Computed values

HSE predicts that rhombohedral Al$_3$As$_2$In$_4$P$_5$ in R3m (+1% uniaxial strain parallel to [11$\bar{2}$0]) has a unit-cell parameter c of 69.95 Å, a density of 4.149 g/cm^3, a mean nearest-neighbor separation of 2.454 Å, a shortest As nearest-neighbour distance of 2.443 Å, a maximum first-shell bond length around arsenic of 2.640 Å and an average transverse strain of -0.266 %.
rMS-RPBEl predicts that Sn4GeTe5 in R-3m has a computed bandgap energy of 0.0 eV.
r²SCAN predicts that monoclinic N$_3$W$_2$Zr$_2$ in C2/m (+1.6% uniaxial strain parallel to [100]) has a lattice parameter along the a axis of 10.97 Å, a b-axis lattice constant of 3.076 Å, a unit-cell parameter c of 5.468 Å, a density of 11.27 g/cm^3, a mean nearest-neighbor separation of 2.177 Å and a shortest W nearest-neighbour distance of 2.125 Å.
SevenNet-l3i5 (machine-learned potential) gives Cu2ZnPbSe3Te in Cm a formation energy from the elements of -0.3 eV atom⁻¹.